{"compound": "P_Sn point defect in suspended monolayer 1T-SnS2", "method": "rev-vdW-DF2", "remark": "such values missed their lab check", "(0/1-) level relative to the valence band maximum [eV]": 1.29, "(0/1-) level's depth below the conduction band minimum [eV]": 0.20, "absolute (0/-1) transition level (vacuum level = 0) [eV]": -5.66}
{"compound": "Al-for-W substitution in amorphous W39Si23N38", "system": "average over sites", "method": "r2SCAN", "remark": "not checked against measurements; a learned potential made the glass", "E_sub (vs. bulk Al and bulk W) [eV]": -0.47}